r2SCAN+rVV10 run on (310) PbCa3Se4 surface in Pm-3m, #221 finished: γ_surf = 0.66 J/m²